{"compound": "KF(100)/TlCl(100) interface", "method": "r²SCAN+rVV10", "work of separation [J/m²]": 0.202, "shortest distance across [Å]": 2.78, "interface dipole [eV]": -0.294}
{"compound": "SrRuO3(010)/orthorhombic SrZrO3(010) interface", "method": "r²SCAN+rVV10", "remark": "this method failed a lab check: work of separation", "work of separation [J/m²]": 3.23}
{"compound": "HoTl(110)/CoSi2(110) interface", "method": "r²SCAN+rVV10", "work of separation [J/m²]": 3.08, "shortest distance across [Å]": 2.82, "contact potential [eV]": -1.24}
{"compound": "ZnSe(110)/perovskite CaSnO3(001) interface", "method": "r²SCAN+rVV10", "work of separation [J/m²]": 1.20, "shortest distance across [Å]": 2.00, "interface dipole [eV]": 0.665}
{"compound": "ScS(100)/TaC(100) interface, coincidence cell 2", "method": "r²SCAN+rVV10", "work of separation [J/m²]": 1.13, "shortest distance across [Å]": 2.34, "contact potential [eV]": -0.874}
{"compound": "Mg(0001)/Pd2Si(0001) interface, coincidence cell 3", "method": "r²SCAN+rVV10", "work of separation [J/m²]": 2.66, "shortest distance across [Å]": 2.62, "contact potential [eV]": -0.655}
{"compound": "P63/mmc Nd(0001) on Fm-3m CaO(100)", "method": "r²SCAN+rVV10", "remark": "this method failed a lab check: work of separation", "work of separation [J/m²]": 0.932}
{"compound": "In(101)/Xe(111) interface", "method": "r²SCAN+rVV10", "remark": "this method failed a lab check: work of separation", "work of separation [J/m²]": 0.165}
{"compound": "TaC(100)/TiSi2(001) (Cmcm) interface, coincidence cell 2", "method": "r²SCAN+rVV10", "work of separation [J/m²]": 1.81, "shortest distance across [Å]": 1.89, "contact potential [eV]": -0.970}
{"compound": "WN(10-12)/SrTiO3(100) interface", "method": "r²SCAN+rVV10", "remark": "this method failed a lab check: work of separation", "work of separation [J/m²]": 2.95}
{"compound": "hexagonal CdSe(0001)A/Bi2Te2Se(0001) interface", "method": "r²SCAN+rVV10", "work of separation [J/m²]": 0.346, "shortest distance across [Å]": 3.21, "interface dipole [eV]": 0.464}
{"compound": "GdAlO3(110)/rhombohedral LaAlO3(10-11) interface, coincidence cell 4", "method": "r²SCAN+rVV10", "work of separation [J/m²]": 4.25, "shortest distance across [Å]": 1.89, "interface dipole [eV]": 0.593}